We ran MACE-MPA-0 (machine-learned potential) on the erbium ruthenium nickel silicide ErRuNiSi₂ (I4̄m2, #119) and found that its elastic constant C44 is 72.07 GPa.
We ran PET-OMAD-S (machine-learned potential) on Si₅CGe₄ (R3m, #160) and found that its elastic constant C44 is 44.37 GPa, its Hill-averaged Poisson ratio is 0.266, its empirically predicted hardness H_V is 7.347 GPa, its longitudinal sound speed in the polycrystalline material is 6.263 km/s, its v_t (polycrystal) is 3.537 km/s and its Θ_D (elastic) is 439.6 K.
When the gallium indium hydride GaIn₂H₉ (P3̄m1, #164) is calculated with PET-MAD-S 1.6 (machine-learned potential), the elastic constant C44 is 43.03 GPa and the max. Γ phonon freq. (computed cell) is 1768 1/cm.
When PbSn₂SSe₂ (P3m1, #156) is calculated with MACE-MPA-0 (machine-learned potential), the elastic constant C44 is 28.26 GPa and the Hill-averaged Poisson ratio is 0.318.
When intermetallic HfZrCu (I4mm, #107) is calculated with PET-MAD-S 1.6 (machine-learned potential), the elastic constant C44 is 69.52 GPa, the Hill-averaged Poisson ratio is 0.305, the longitudinal sound speed in the polycrystalline material is 4.107 km/s, the v_t (polycrystal) is 2.177 km/s and the Θ_D (elastic) is 272.0 K.
We ran PBEsol on bcc Fe and found that its elastic constant C44 is 130.3 GPa, its largest local magnetic moment (spin contribution) is 2.117 μ_B, its Hill-averaged Poisson ratio is 0.296, its longitudinal sound speed in the polycrystalline material is 6.561 km/s, its v_t (polycrystal) is 3.532 km/s and its Θ_D (elastic) is 530.5 K. Experimentally, it has a C44 of 116 GPa (α, 298 K), an ordered moment of 2.22 μB (bcc, for Fe, polarised neutron diffraction), a Poisson's ratio of 0.293 (bcc), a longitudinal speed of sound of 5960 m/s (298 K, Armco iron), a transverse speed of sound of 3240 m/s (293 K) and a Debye temperature of 464 K (α, calorimetric, low-temperature limit).
When Al₈P₆SbAs (R3m, #160) is calculated with PET-OMAD-S (machine-learned potential), the elastic constant C44 is 32.24 GPa and the max. Γ phonon freq. (computed cell) is 456.8 1/cm.
We ran MACE-MPA-0 (machine-learned potential) on intermetallic Ca₂Ni₅Zn₅ (P3̄m1, #164) and found that its elastic constant C44 is 44.38 GPa.
When the tungsten tin sulfide WSn₃S₈ (R3̄m, #166) is calculated with MACE-MPA-0 (machine-learned potential), the elastic constant C44 is 17.95 GPa and the Hill-averaged Poisson ratio is 0.242.
We ran PET-OMat-S (machine-learned potential) on intermetallic CoPdNi (P3̄m1, #164) and found that its elastic constant C44 is 67.23 GPa and its Hill-averaged Poisson ratio is 0.309.
We ran PET-OMAD-S+D3(BJ) (machine-learned potential) on CdInGaSe4 (I-4) and found that its elastic constant C44 is 27.76 GPa, its max. Γ phonon freq. (computed cell) is 256.6 1/cm, its Hill-averaged Poisson ratio is 0.296, its longitudinal sound speed in the polycrystalline material is 3.414 km/s, its v_t (polycrystal) is 1.837 km/s and its Θ_D (elastic) is 208.6 K.
We ran PBEsol on GaAlNP (P3m1) and found that its elastic constant C44 is 50.50 GPa, its Hill-averaged Poisson ratio is 0.288, its empirically predicted hardness H_V is 8.517 GPa, its longitudinal sound speed in the polycrystalline material is 7.001 km/s, its v_t (polycrystal) is 3.820 km/s and its Θ_D (elastic) is 511.9 K.
When the scandium aluminum oxide ScAlO₃ (R3c, #161) is calculated with MACE-MPA-0 (machine-learned potential), the elastic constant C44 is 101.5 GPa, the Hill-averaged Poisson ratio is 0.260, the longitudinal sound speed in the polycrystalline material is 8.927 km/s, the v_t (polycrystal) is 5.085 km/s and the Θ_D (elastic) is 780.6 K. Measurements on ScAlO3 (perovskite, Pnma) find a longitudinal speed of sound of 10.08 km/s (isotropic aggregate) and a transverse speed of sound of 5.72 km/s (isotropic aggregate value).
We ran PET-OMAD-S (machine-learned potential) on intermetallic Ag₄AuCuSn₆ (R3̄, #148) and found that its elastic constant C44 is 27.77 GPa, its max. Γ phonon freq. (computed cell) is 194.2 1/cm, its Hill-averaged Poisson ratio is 0.392, its longitudinal sound speed in the polycrystalline material is 3.282 km/s, its v_t (polycrystal) is 1.386 km/s and its Θ_D (elastic) is 167.1 K.
We ran PBEsol on the iron indium carbide Fe₃InC (Pm3̄m, #221) and found that its elastic constant C44 is 90.84 GPa, its largest local magnetic moment (spin contribution) is 1.063 μ_B, its Hill-averaged Poisson ratio is 0.293, its longitudinal sound speed in the polycrystalline material is 6.526 km/s, its v_t (polycrystal) is 3.533 km/s and its Θ_D (elastic) is 527.0 K.
We ran PBEsol on SrCaPCl (P4/mmm, #123) and found that its elastic constant C44 is 22.79 GPa, its Hill-averaged Poisson ratio is 0.218, its longitudinal sound speed in the polycrystalline material is 5.210 km/s, its v_t (polycrystal) is 3.127 km/s and its Θ_D (elastic) is 347.3 K.
We ran SevenNet-0 (machine-learned potential) on intermetallic Ru₃Co₂NiAl₆ (P3̄m1, #164) and found that its elastic constant C44 is 44.78 GPa, its Hill-averaged Poisson ratio is 0.378, its longitudinal sound speed in the polycrystalline material is 6.176 km/s, its v_t (polycrystal) is 2.735 km/s and its Θ_D (elastic) is 393.9 K.
We ran PET-MAD-S 1.6 (machine-learned potential) on wurtzite GaAs (P6₃mc, #186) and found that its elastic constant C44 is 33.18 GPa.
We ran MACE-MPA-0 (machine-learned potential) on intermetallic CoNi₄Al₅ (P4/m, #83) and found that its elastic constant C44 is 119.4 GPa.
We ran MACE-MPA-0+D3(BJ) (machine-learned potential) on In₂Ga₂Te₃S (R3m, #160) and found that its elastic constant C44 is 12.79 GPa, its max. Γ phonon freq. (computed cell) is 240.4 1/cm and its Hill-averaged Poisson ratio is 0.250.
When NbSi₃C₄ (R3m, #160) is calculated with PET-MAD-S 1.6 (machine-learned potential), the elastic constant C44 is 87.91 GPa, the Hill-averaged Poisson ratio is 0.241, the longitudinal sound speed in the polycrystalline material is 9.483 km/s, the v_t (polycrystal) is 5.537 km/s and the Θ_D (elastic) is 815.8 K.
We ran PET-OMat-S (machine-learned potential) on In₂PAs (R3̄m, #166) and found that its elastic constant C44 is 37.73 GPa, its Hill-averaged Poisson ratio is 0.298, its longitudinal sound speed in the polycrystalline material is 3.950 km/s, its v_t (polycrystal) is 2.119 km/s and its Θ_D (elastic) is 249.6 K.
We ran PET-OMAD-S (machine-learned potential) on In₂PSb (P3m1, #156) and found that its elastic constant C44 is 17.89 GPa, its Hill-averaged Poisson ratio is 0.314, its longitudinal sound speed in the polycrystalline material is 3.830 km/s, its v_t (polycrystal) is 1.994 km/s and its Θ_D (elastic) is 214.4 K.
We ran PET-OMAD-S (machine-learned potential) on Rh₄SbAs (R3̄m, #166) and found that its elastic constant C44 is 70.92 GPa.
We ran PET-OMat-S (machine-learned potential) on intermetallic TiCoNiAl (P4mm, #99) and found that its elastic constant C44 is 83.13 GPa, its Hill-averaged Poisson ratio is 0.334, its longitudinal sound speed in the polycrystalline material is 6.095 km/s, its v_t (polycrystal) is 3.044 km/s and its Θ_D (elastic) is 435.3 K.
When intermetallic FeCoNi₂ (P4mm, #99) is calculated with MEAM (force field), the elastic constant C44 is 89.07 GPa, the Hill-averaged Poisson ratio is 0.329, the longitudinal sound speed in the polycrystalline material is 5.820 km/s, the v_t (polycrystal) is 2.940 km/s and the Θ_D (elastic) is 438.2 K.
When CoCu3 (R-3m) is calculated with MACE-MPA-0 (machine-learned potential), the elastic constant C44 is 45.11 GPa.
We ran PET-OMAD-S (machine-learned potential) on Sn₂GeSi (R3̄m, #166) and found that its elastic constant C44 is 18.07 GPa.
When the cadmium indium aluminum oxide CdInAlO₄ (R3m, #160) is calculated with MACE-MPA-0 (machine-learned potential), the elastic constant C44 is 30.21 GPa, the Hill-averaged Poisson ratio is 0.366, the longitudinal sound speed in the polycrystalline material is 5.796 km/s, the v_t (polycrystal) is 2.661 km/s and the Θ_D (elastic) is 382.8 K.
We ran PET-OMat-S (machine-learned potential) on CaFe2PAs (I4mm) and found that its elastic constant C44 is 65.52 GPa, its Hill-averaged Poisson ratio is 0.199, its longitudinal sound speed in the polycrystalline material is 5.454 km/s, its v_t (polycrystal) is 3.342 km/s and its Θ_D (elastic) is 440.1 K.
When Mg2HfSnO6 (R3) is calculated with SevenNet-0 (machine-learned potential), the elastic constant C44 is 82.78 GPa, the max. Γ phonon freq. (computed cell) is 682.1 1/cm, the Hill-averaged Poisson ratio is 0.283, the longitudinal sound speed in the polycrystalline material is 6.447 km/s, the v_t (polycrystal) is 3.544 km/s and the Θ_D (elastic) is 519.0 K.
When Co3Ni (P4/mmm) is calculated with MACE-MPA-0 (machine-learned potential), the elastic constant C44 is 142.0 GPa, the Hill-averaged Poisson ratio is 0.281, the longitudinal sound speed in the polycrystalline material is 6.326 km/s, the v_t (polycrystal) is 3.491 km/s and the Θ_D (elastic) is 521.8 K.